Calculated properties

Calculations on Mg2 Ni1 O3 (space group P-3m1) with r2SCAN+U yield an E_f of -2.4 eV per atom.
Calculations on TlFeTe2 (space group I-4m2) with r2SCAN+rVV10 yield an E_f of -0.1 eV per atom.
Calculations on fresnoite-type Ba2TiGe2O8 (space group P4bm) with r2SCAN yield an E_f of -2.7 eV per atom.
With r2SCAN, we obtain for Rb3NiO2 (space group P41212) an E_f of -1.1 eV per atom.